- orthorhombic PtAgCuCo (space group Pmmm): PET-OMat-S (machine-learned potential) compression modulus 144 GPa
- trigonal HgMg2S2Se (space group P3m1): DFT-PBEsol compression modulus 55 GPa
- AuCu5Sn4Bi2 (space group Cm): PET-OMAD-S (machine-learned potential) compression modulus 83 GPa
- monoclinic ordered Zr0.25Ti0.75Si (space group Pm): PET-OMAD-S (machine-learned potential) compression modulus 143 GPa